compound & symmetry & expt. & method & remark & result \\
\hline
Hg4SSeTe2 & R3m & - & PET-OMAD-S (machine-learned potential) & - & shear modulus (Hill average) 12.21 GPa; Young's modulus (Hill average) 33.58 GPa; elastic constant C11 64.95 GPa; elastic constant C12 34.48 GPa; elastic constant C13 32.18 GPa; elastic constant C33 75.68 GPa \\
Gd$_3$ZnC & Pm$\bar{3}$m & - & SevenNet-0 (machine-learned potential) & - & shear modulus (Hill average) 33.91 GPa; Young's modulus (Hill average) 88.48 GPa; elastic constant C11 150.9 GPa; elastic constant C12 37.82 GPa; elastic constant C44 23.77 GPa; Poisson's ratio (Hill average) 0.305 \\
In$_3$GaAl$_3$Sb$_7$ & R3m & - & MACE-MPA-0 (machine-learned potential) & - & shear modulus (Hill average) 20.93 GPa; Young's modulus (Hill average) 54.39 GPa; elastic constant C11 77.79 GPa; elastic constant C12 30.01 GPa; elastic constant C13 25.86 GPa; elastic constant C33 87.53 GPa \\
MnFe2 & C2/m & - & MACE-MPA-0 (machine-learned potential) & doubtful & shear modulus (Hill average) 81.38 GPa; Young's modulus (Hill average) 199.9 GPa; Poisson's ratio (Hill average) 0.228; longitudinal speed of sound in a polycrystal 5.191 km/s; transverse speed of sound in a polycrystal 3.081 km/s; elastic Debye temperature 460.1 K \\
ZnGaAlO$_4$ & Imma & - & r2SCAN meta-GGA & - & shear modulus (Hill average) 97.99 GPa; Young's modulus (Hill average) 253.5 GPa; Poisson's ratio (Hill average) 0.293; longitudinal speed of sound in a polycrystal 7.853 km/s; transverse speed of sound in a polycrystal 4.246 km/s \\
cubic SrZrO3 & Pm-3m & SrZrO3 (Pnma): Poisson's ratio 0.25; SrZrO3 (perovskite, Pnma): Young's modulus 170 GPa & r2SCAN meta-GGA & - & shear modulus (Hill average) 98.08 GPa; Young's modulus (Hill average) 246.0 GPa; energy relative to the Pnma structure 48.33 meV/atom; Poisson's ratio (Hill average) 0.254; longitudinal speed of sound in a polycrystal 7.514 km/s \\
RhAg3Sn4 & P2/m & - & PET-OMAD-S (machine-learned potential) & - & shear modulus (Hill average) 20.19 GPa; Young's modulus (Hill average) 55.83 GPa; Poisson's ratio (Hill average) 0.383; longitudinal speed of sound in a polycrystal 3.488 km/s; transverse speed of sound in a polycrystal 1.520 km/s; elastic Debye temperature 184.0 K \\
B8 BeSe & - & - & DFT (PBEsol) & - & shear modulus (Hill average) 30.92 GPa; Young's modulus (Hill average) 83.71 GPa; energy relative to the zinc blende structure 433.7 meV/atom; Poisson's ratio (Hill average) 0.353 \\
Ba$_2$RuNbO$_6$ & P4/mmm & - & MACE-MPA-0 (machine-learned potential) & - & shear modulus (Hill average) 70.66 GPa; Young's modulus (Hill average) 184.0 GPa; elastic constant C11 256.2 GPa; elastic constant C12 105.0 GPa; elastic constant C13 113.8 GPa; elastic constant C33 219.7 GPa \\
InSrN & P4$_2$/mmc & - & PET-MAD-S 1.6 (machine-learned potential) & - & shear modulus (Hill average) 35.24 GPa; Young's modulus (Hill average) 88.64 GPa; elastic constant C11 114.3 GPa; elastic constant C12 57.43 GPa; elastic constant C13 36.97 GPa; elastic constant C33 76.61 GPa \\
Ga$_4$P$_2$AsSb & Cm & - & DFT (PBEsol) & - & shear modulus (Hill average) 42.31 GPa; Young's modulus (Hill average) 105.5 GPa; Poisson's ratio (Hill average) 0.246; Vickers hardness (empirical estimate) 6.389 GPa; longitudinal speed of sound in a polycrystal 5.058 km/s; transverse speed of sound in a polycrystal 2.934 km/s \\
Hf$_3$Si$_3$N$_8$ & R3 & - & PET-OMat-S (machine-learned potential) & - & shear modulus (Hill average) 78.21 GPa; Young's modulus (Hill average) 202.1 GPa; elastic constant C11 233.2 GPa; elastic constant C12 99.07 GPa; elastic constant C13 114.1 GPa; elastic constant C33 379.1 GPa \\